| crystal | symmetry | system | method | size of cubic forces relative to harmonic forces in per cent for classical thermal motion | percent of heat-carrying phonon scattering due to four-phonon processes | percentage contribution of tunneling to thermal conductivity |
|---|---|---|---|---|---|---|
| rock-salt ZrC | Fm-3m | at 600 K | r2SCAN | 13 | 10 | 0.00 |